Simulation summary

Calculations on a Cl atom (in AlCl2; bonded to Al; Cl-Al 2.12 Å) of reacted AlCl3 (split into AlCl2 (on O) and Cl (on Mo)) on half-monolayer (2×1) phase of O in triply coordinated sites on Mo(110) (at a coverage of 0.89/nm²) with r²SCAN+rVV10 (remark: other products may be lower) yield a vertical distance above the highest heavy atom of the adsorbate-free surface of 2.0 angstrom. With DFT-r2SCAN, we obtain for Mg incorporated on the Hf sublattice in m-hafnium oxide (in the q = -2 charge state) (remark: such values missed their lab check) an initial-state O 1s core-level binding energy shift relative to the pristine crystal for an atom 2.0 Å from the defect center of -0.97 eV, an initial-state ΔE_B(O 1s), defective minus perfect crystal, for a single atom 2.1 Å from the defect centre (lower signed value of 2 site types there) of -1.01 eV, an initial-state O 1s core-level shift (CLS, binding-energy scale) from pristine bulk for one atom in the shell 2.1 Å from the defect center, higher in value of the shell's 2 site classes of -0.91 eV, an initial-state O 1s core-level binding energy shift relative to the pristine crystal for an atom 2.2 Å from the defect center of -0.87 eV, an initial-state ΔE_B(O 1s), defective minus perfect crystal, for a single atom 2.3 Å from the defect centre (lower signed value of 2 site types there) of -0.92 eV and an initial-state O 1s core-level shift (CLS, binding-energy scale) from pristine bulk for one atom in the shell 2.3 Å from the defect center, higher in value of the shell's 2 site classes of -0.72 eV. With transition-state theory on ωB97M-V//r²SCAN+rVV10, we obtain for the reaction Hf-O-H* + GaMe3 → Hf-O-GaMe2* + CH4 (next cycle's ligand exchange; following O-H* + HfCl4 → O-HfCl3* + HCl and then O-HfCl3* + H2O → O-HfCl2(OH)* + HCl and then O-HfCl2(OH)* + H2O → O-HfCl(OH)2* + HCl and then O-HfCl(OH)2* + H2O → O-Hf(OH)3* + HCl; the grafted Hf is bonded to one O and one OH of the surface) on α-cristobalite SiO2(101) with 4.9 single silanols per nm² (1.63 nm² cell) (remark: r2SCAN+rVV10 missed its lab check on barriers) a log10 of the gas-surface reaction rate in s⁻¹ per free site at a reactant gas pressure of 1 Torr and 100 °C of -1.5, a log10 of the gas-surface reaction rate in s⁻¹ per free site at a reactant gas pressure of 1 Torr and 200 °C of -1.3, a log10 of the gas-surface reaction rate in s⁻¹ per free site at a reactant gas pressure of 1 Torr and 300 °C of -1.2, a log10 of the gas-surface reaction rate in s⁻¹ per free site at a reactant gas pressure of 1 Torr and 400 °C of -1.0, a log₁₀ of the first-order rate constant for reaction from the adsorbed state, in s⁻¹, at 100 °C of 0.4 and a log₁₀ of the first-order rate constant for reaction from the adsorbed state, in s⁻¹, at 200 °C of 2.9. With optB88-vdW//rev-vdW-DF2, we obtain for the reaction HCl* → Cl* + H* on Rh(111) precovered with 6.0 N per nm² (1.01 nm² cell) (remark: the same calculation in rev-vdW-DF2 missed its lab check on clean surfaces' barriers; the layer has a lower arrangement that the search missed; the layer rearranges into a lower form than its reference) an E_a from the adsorbed reactant of 0.09 eV. Calculations on the dissociation of adsorbed Cp into adsorbed cyclo[CCHCHCHCH] and an adsorbed H atom on Ru(101̄1) with optB88-vdW//rev-vdW-DF2 (remark: the same calculation in rev-vdW-DF2 missed its lab check) yield an E_a from the adsorbed reactant of 0.69 eV. With r²SCAN ΔSCF on HSE06 geometries, we obtain for a Hf atom (bonded to 5 O at 1.99 to 2.12 Å; 2.4 Å from the defect's centre; 0.4 Å into the amorphous HfO2 from the interface) at an O vacancy (charge 0; 1.9 Å into the amorphous Al2O3 from the interface) in a stack of a-HfO₂ on a-Al₂O₃ (remark: atoms' shifts narrowly missed their lab check; one small model of the interface; the frozen core made Hf's shifts 21% too large in test molecules) a Hf 4f chemical shift from the average binding energy in the bulk-like region of the amorphous HfO₂ in the absence of the defect of -0.27 eV. With r²SCAN+rVV10, we obtain for the etch step (*O)(*Si)(*SiH)SiH + H(g) → (*Si)(*SiH)SiH2 + *O• (H• breaking the Si-O back bond, from the Si side; O inserted in one of its back bonds) on H/Si(100)-(2×1) with H-Si-Si-H dimers (in-plane cell area of 1.18 nm²) (remark: its k-points omit Γ, so the gap may be too wide) a highest occupied level of the slab relative to the vacuum level before reaction of -5.35 eV and a vacuum-aligned LUMO level of the starting slab of -3.49 eV. Calculations on an O atom (neighbours Ga at 1.84 Å (which has 4 O), Ga at 1.87 Å (4 O), Ga at 2.08 Å (5 O); 3.33 Å from the defect) at an O vacancy (charge +2; the missing O was bonded to 3 Ga; nearest metals Ga at 2.2 Å, Ga at 2.3 Å, Ga at 2.7 Å, Ga at 3.3 Å and Ga at 3.8 Å) in amorphous Ga₂O₃ with r²SCAN ΔSCF (remark: not checked against measurements; a learned potential made the glass; without the cell's charged background, about 0.2 eV higher per unit of positive charge) yield an O 1s binding energy relative to the average for oxygen in the defect-free film of 0.23 eV. Calculations on the gas-phase reaction MoCl(NH2)4 → Mo(NH2)4 + Cl with a collision-limit estimate on CCSD(T)//PBE0-D3(BJ) (remark: not checked against measurements) yield a log₁₀ of the upper-bound high-pressure-limit rate coefficient in s⁻¹ at 200 °C of -20.6, a log₁₀ of the upper-bound high-pressure-limit rate coefficient in s⁻¹ at 300 °C of -14.3 and a log₁₀ of the upper-bound high-pressure-limit rate coefficient in s⁻¹ at 400 °C of -9.9. Calculations on the Mo interstitial in h-boron nitride [P6₃/mmc, No. 194] with DFT-HSE06 (remark: a lower state may be missing; this method missed its lab check) yield a highest stable defect charge state of 2 e. Calculations on a single K atom adsorbed on a suspended 2H-WSe₂ monolayer with r²SCAN+rVV10 (remark: depends on the cell's size; not checked against measurements) yield a binding energy of the free neutral atom to the sheet (positive if bound) of 1.34 eV. Calculations on the reaction MoO2Cl2 → MoOCl2* + O* (dissociative adsorption) on clean (111) surface of Cu (surface supercell of 0.88 nm²) with RPBE//r²SCAN+rVV10 (remark: not checked against measurements) yield a reactant adsorption energy (negative if bound) of 0.49 eV. With ωB97X-D3(BJ), we obtain for gaseous TiFCl⁺ (doublet, cation of: chlorofluorotitanium) a d(Ti–F) of 1.716 angstrom, a d(Ti–Cl) of 2.134 angstrom and a bond angle ∠(Cl–Ti–F) of 130 deg. With ωB97M-V//PBE0-D3(BJ), we obtain for the gas-phase reaction AlCl2F → AlCl2 + F (remark: not checked against measurements) a ΔH_r(T = 298 K) of 641.7 kJ mol⁻¹. With r²SCAN+SOC + Boltzmann transport with a constant mean free path, we obtain for YAl₂Si₂ [P3̄m1, No. 164] (relaxed using the r2SCAN functional) (remark: the same calculation in r2SCAN missed its lab check; so anisotropic that a polycrystal's value can lie far from the mean) an ordinary Hall effect (OHE) coefficient in a weak a-axis magnetic field at 295 K (negative for electrons) of -7.71 ×10⁻¹⁰ m³/C, a low-field ordinary Hall coefficient R_H at 295 K for B ∥ c of -2.43 ×10⁻¹⁰ m³/C and a directional mean of the ordinary Hall coefficient for ω_cτ ≪ 1 at 295 K (R_H < 0 for electrons) of -5.95 ×10⁻¹⁰ m³/C. Calculations on H2O2 adsorbed on amorphous InGaZnO4 with 6.9 OH per nm² (coverage 0.86 per nm², intact) with r²SCAN+rVV10 (remark: not checked against measurements; one small patch, and a learned potential made the glass; the surface is metastable, as it has a lower form) yield an E_ad (negative values indicate attraction to the surface) of -1.34 eV. With ωB97M-V//ωB97X-D3(BJ), we obtain for the gas-phase dissociative ionization e⁻ + GeF4(py) → GeF4 + pyridine⁺ + 2 e⁻ (py: pyridine) (remark: not checked against measurements) a thermodynamic energy threshold E_thr at 0 K of 9.93 eV. Calculations on an O atom (bonded to 4 In; 2.54 Å from the defect) at interstitial H (charge -1; as H on metal; nearest metals In at 2.0 Å, In at 2.0 Å, In at 2.7 Å, In at 3.1 Å and In at 3.2 Å) in a-In-Zn-O (cation ratio In:Zn = 5:1) with DFT-r2SCAN (remark: such values missed their lab check; a learned potential made the glass; usually not the lowest form at this charge; includes a lasting rearrangement of the glass; the sign means little, as η is near 1) yield a C_Q (e²qQ/h) of ¹⁷O of 2.31 MHz and an asymmetry η_Q of the quadrupole coupling tensor of 0.90. With r²SCAN+rVV10, we obtain for tBuCOOH adsorbed on amorphous Al2O3 with 7.2 OH per nm² (adsorbed as the whole molecule, 0.90 per square nanometre) (remark: one small patch, and a learned potential made the glass; the surface is metastable, as it has a lower form) a min. d(O–Al), adsorbate O to surface Al of 1.93 angstrom, a shortest H-bond donated by the adsorbate (O–H···O, H···acceptor distance) of 1.52 angstrom, a largest Δr(O–H) upon adsorption of 0.065 angstrom, a largest Δr(C–O) upon adsorption of -0.051 angstrom and a largest adsorption-induced change in C-C bond length of -0.011 angstrom. Calculations on tetragonal (P42/nmc) HfO2 with Al on 6.25% of the cation sites and compensating vacancies on 1.56% of the O sites (clamped to the polar phase's (001) plane at +3% biaxial strain, in its own lowest orientation, one quasi-random Hf30Al2O63 cell) with r²SCAN+rVV10 (remark: the tetragonal cell is distorted, and is tetragonal only on average) yield an average QTAIM atomic charge of Al of 2.58 e, an average QTAIM atomic charge of Hf of 2.73 e and an average QTAIM atomic charge of O of -1.38 e. With RPBE on r²SCAN geometries, we obtain for the recoil ejection of Ge from the surface of bare Ge(100), with buckled dimers (p(2×2)) (kick along the outward normal to the Ge atom, which has 4 Ge-Ge bonds to the surface and lies 1.62 Å below the highest atom, 1.28 nm² cell at 0 K) (remark: the same calculation in r2SCAN missed its lab check on differences between elements' cohesive energies) a single-point removal energy of neutral Ge with no geometry optimization of 5.50 eV. With DFT-HSE06, we obtain for wurtzite Zn₀.₆₇Mg₀.₃₃O doped with Y (12.5% of cation sites), charge-compensated by cation vacancies (6.25% of cation sites) (fully relaxed, single Zn₂₃Mg₁₆Y₆O₄₈ SQS) (remark: not checked against measurements) a kt2 (electromechanical coupling) of 16.3 %. With PBE0-D3(BJ)//ωB97X-D3(BJ), we obtain for gaseous Ge(SiH3)2 (name: bis(silyl)germanium) (remark: not checked against measurements) an IE_ad of 7.72 eV, a vertical electron affinity of 1.79 eV, an adiabatic EA of 2.04 eV and an anion VDE of 2.17 eV. With a mean-field microkinetic model on rev-vdW-DF2 (worse than guessing on published processes), we obtain for the thermal ALD process for RuAl with Ru(CO)₅ as the first precursor and AlH(CH₃)₂ as the second reactant on Al-terminated RuAl(100) (doses: 10 Pa for 2 s then 100 Pa for 10 s, with 5 s purges) (remark: this model missed its lab check; growth from the precursor alone may be false; the model has no sink for the precursor's carbon, so any that stays limits growth; some by-products' volatility is assumed; no growth of RuAl, with solid C favoured; that may be false, as this functional puts deposition too far uphill) a net growth per cycle of aluminum at a deposition temperature of 100 °C of 0.00 atoms/nm² and a net growth per cycle of ruthenium at a deposition temperature of 100 °C of 0.00 atoms/nm². Calculations on C₂H₂* → CHC* + H* on Co(0001) with r²SCAN+rVV10//rev-vdW-DF2 (remark: not checked against measurements) yield an energy change of the surface reaction, each species adsorbed on its own of 0.32 eV. With harmonic transition-state theory on r²SCAN+rVV10//rev-vdW-DF2, we obtain for the surface dissociation step H₂(ad) → 2 H(ad) on iridium(111) with a pre-existing iodine coverage of 6.8 atoms per nm² (A = 1.03 nm²) (remark: the same calculation in rev-vdW-DF2 missed its lab check on clean surfaces' barriers; getting through the layer probably has a higher barrier; no saddle was found on the path) a lg(k_rev/s⁻¹) at 300 °C, site-normalised, unit coverages of 11.8 and a log10 γ (reaction probability per gas-phase collision with the surface, no blocking by the layer, 300 °C) of -1.9. Calculations on bulk SnO₂ (P42/mnm) in which As substitutes for 6.25 mol% of the Sn (dopant density 1.7×10²¹ cm⁻³) (without spin-orbit coupling, periodic arrangement of neutral dopant atoms, undoped bulk r2SCAN cell dimensions) with TASK on r²SCAN geometries (remark: not checked against measurements) yield an unfolded spectral weight at the Fermi level of 51 %, a fraction of the band's weight on arsenic at the Fermi surface of 23 % and a projected weight of the undoped band on the atom to be replaced, at the Fermi surface of 3.3 %. With ωB97M-V//ωB97X-D3(BJ), we obtain for the AsBr⁻ + H dissociation channel of electron attachment to an isolated AsHBr molecule (remark: not checked against measurements) a thermodynamic energy threshold E_thr at 0 K of 1.35 eV. Calculations on the reaction [C2H3O2]* + Mo(cht)(CO)3 → [C2H3O2]Mo(cht)(CO)2* + CO (Mo(cht)(CO)3 = tricarbonyl(cycloheptatriene)molybdenum) at a full inhibitor layer of acetic acid (bound by AcOH + NH2* → C2H3O2* + NH3; 4.3 per nm²), less one molecule per cell, on amorphous Si3N4 with 4.3 NH2 and 4.3 NH per nm² (1.16 nm² cell) with ωB97M-V//r²SCAN+rVV10 (remark: not checked against measurements; its edge-sharing tetrahedra may be unusually reactive; one patch of a glass that a learned potential made; the separated products may be too high; the slab has a lower form) yield an overall reaction energy, separated reactants to separated products of 0.63 eV. Calculations on interstitial O diffusion in IrSi (iridium monosilicide) [Pnma, No. 62] (fastest direction: [010], at 1 bar H₂O and 1 bar H₂, dilute limit, compound formation neglected) with r²SCAN + harmonic transition-state theory (remark: not checked against measurements; one hop wasn't confirmed by a DFT saddle, so a barrier may be higher) yield a log₁₀ of the permeability Φ (atoms m⁻¹ s⁻¹) at 100 °C of -17.0, a log₁₀ of the permeability Φ (atoms m⁻¹ s⁻¹) at 400 °C of -0.6 and a log₁₀ of the permeability Φ (atoms m⁻¹ s⁻¹) at 800 °C of 7.2. Calculations on the gas-phase reaction MoO2I2 → MoOI2 + O with ωB97M(2)//PBE0-D3(BJ) (remark: not checked against measurements) yield an enthalpy of bond dissociation at 298 K of 605.9 kJ mol⁻¹. Calculations on [AuCl(H₂O)] dissolved in water (linear, S = 0) with B3LYP-D4/C-PCM with no outer waters yield a highest normal-mode frequency (harmonic) of 3785 cm⁻¹.